Calculated properties

crystal  symmetry  system  functional  remark  result
As₂Nb₅Si  I4/mcm  (101) face, 11.4 Å film  TM  -  density of states within about 0.2 eV of the Fermi level 0.598 states/eV per atom
PtSeTe  P3m1  neutral platinum self-interstitial (Ptᵢ), 45-atom cell, from the pure elements  HSE06+D3(BJ)  doubtful: it includes the strain energy of another functional's geometry  formation energy 0.81 eV
niobium iron germanide NbFeGe  Pnma  (001) face, 10.5 Å film  PBEsol+DMFT  -  largest lasting moment of a d shell in the paramagnet 2.262 μB; largest instantaneous moment of a d shell 2.563 μB
strontium scandium telluride SrSc₂Te₄  P2₁/m  bismuth atom occupying a tellurium lattice site (BiTe) (next to 3 Sc), 1 in 16  r2SCAN+rVV10  -  calculated gap between filled and empty levels 0.000 eV
HgZn2S2Se  P3m1  (11-20) surface, 6.0 Å film  LDA  doubtful: it includes the strain energy of another functional's geometry  surface energy 0.56 J/m²
zirconium titanium tin sulfide ZrTiSnS₆  R3  two-dimensional structure, 2 layers  HISS  doubtful: the cells may differ in a second way, such as a distortion that only some of them made, so their differences needn't come from the stated change  calculated band gap 1.70 eV
IrNi5  Cm  (010) surface, 3.8 Å film  PBEsol  -  density of states within about 0.2 eV of the Fermi level 1.703 states/eV per atom; spin polarisation near the Fermi level -53.48 %; largest spin moment on one atom 0.855 μB
lanthanum lutetium aluminum oxide LaLu₂AlO₆  Pmn2₁  (010) face, 11.1 Å film  r2SCAN  -  calculated smallest direct gap 3.435 eV
TaPd  P4/mmm  (101) surface, 11.5 Å film  r2SCAN+SOC  -  work function 4.74 eV
CaF₄H₂  Fddd  (010) face, 10.1 Å film  HSE06  -  calculated smallest direct gap 9.215 eV
niobium selenide Nb₅Se₄  I4/m  (001) face, 6.8 Å film  MS0  -  work function 3.88 eV
Fr2MnCl4  I4/mmm  -  PBEsol  -  lattice constant a 5.098 Å; lattice constant c 16.94 Å
BaReF6  R-3m  -  HSE06  -  lattice constant a 7.537 Å; lattice constant c 7.437 Å; density 5.956 g/cm³; mean distance to the nearest neighbour 2.063 Å; shortest distance between two atoms 1.953 Å
SrMgPd2  R-3m  (11-20) surface, 13.5 Å film  BEEF-vdW  -  work function 3.66 eV
palladium platinum germanide PdPtGe  P4/nmm  -  r2SCAN+SOC  -  density of states within about 0.2 eV of the Fermi level 0.158 states/eV per atom
indium selenide In₃Se₄  R3̄m  phosphorus atom occupying a selenium lattice site (PSe) (3-fold site), 1 in 16  SG4  doubtful: it includes the strain energy of another functional's geometry  substitution energy 1.40 eV
RbYTl2Cl6  R3  -  HSE06  -  calculated widest gap near the Fermi level 5.431 eV; calculated gap between filled and empty levels 5.431 eV
magnesium vanadium oxide Mg₃V₂O₈  Cmce  -  LDA  doubtful: it includes the strain energy of another functional's geometry  formation energy -2.91 eV per atom
barium lead hafnium oxide BaPbHf₂O₆  Pmm2  nitrogen atom occupying an oxygen lattice site (NO) (site 4 of 4), 16.7% N  PBEsol  doubtful: the moment doesn't fit the electron count, so bands are partly filled on this k-mesh  net spin moment of the cell 0.678 μB; largest spin moment on one atom 0.336 μB
hafnium zirconium carbide Hf₂Zr₂C₃  P1̄  neutral vacancy on the zirconium sublattice (VZr), 28-atom cell, from the pure elements  MACE-MPA-0 (machine-learned potential)  -  formation energy 4.75 eV
indium zirconium fluoride In₂ZrF₆  C2/m  (010) face, 11.6 Å film  BEEF-vdW  doubtful: it includes the strain energy of another functional's geometry  surface energy 0.17 J/m²
Mn2Co3Ge  Cmmm  -  r2SCAN  -  volume 11.6 Å³ per atom
zinc cadmium sulfide ZnCd₇S₈  Cm  -  BLYP  doubtful: it includes the strain energy of another functional's geometry  formation energy -0.72 eV per atom
Al₃As₅B₂  I4̄m2  neutral vacancy on the aluminum sublattice (VAl) (site 1 of 2), 50-atom cell, from the pure elements  LDA  doubtful: it includes the strain energy of another functional's geometry  formation energy 2.61 eV